First-principles data

At the r2SCAN level, interstitial oxygen in orthorhombic Ba₅Ga₆O₁₄ in Cmc2₁, No. 36 shows a partial atomic volume of a single added O atom of -2.3 Å3 and a ΔM_tot of the cell on adding one O atom of 0.00 Bohr magnetons.
According to r2SCAN, an oxygen interstitial defect in cubic TiW₃ in Fm-3m, No. 225 has a partial atomic volume of a single added O atom of 7.0 Å3 and a ΔM_tot of the cell on adding one O atom of 0.00 Bohr magnetons.